DFT (r2SCAN) predicts that Li7TaO6 [No. 146] (+2.4% biaxial strain in the (0001) plane) has a lowest optical phonon at the zone centre (negative if imaginary) of 169.4 cm⁻¹, a mean electronic relative permittivity of 3.224, a long-wavelength refractive index (mean over directions) of 1.796 and a birefringence (extraordinary less ordinary index) of 0.017.

r²SCAN+rVV10 gives MnGa2O4 [No. 164] (remark: not the ground state) an energy of formation of -2.01 eV per atom.